Calculated properties

Q: What does DFT-PBEsol give for Ru5Mo3 (P4/mmm) (on the lattice of W5Mo3)?
A: The near-Fermi-level density of states (DOS, window half-width ≈ 0.2 eV) is 1.101 states/eV per atom, the elastic constant C11 is 209.9 GPa, the elastic constant C12 is 244.6 GPa, the elastic constant C13 is 156.6 GPa, the elastic constant C33 is 182.6 GPa and the elastic constant C44 is 67.62 GPa.

Q: What does DFT-r2SCAN give for CuLaBaS2Se (Cmcm) (biaxially strained by +3% in the (100) plane)?
A: The largest La–ligand distance in the first coordination shell is 3.064 Å and the strain along the (100) plane normal is -1.266 %.

Q: What does DFT-HSE06 give for AlV2C MAX phase?
A: The theoretical band gap is 0.00 eV.
Experiment gives AlV2C (P63/mmc) a band gap of 0 eV (MAX phase, a metal, no gap).

Q: What does DFT-r2SCAN give for Cu3NiCo (Cm)?
A: The E_f is 0.04 eV per atom.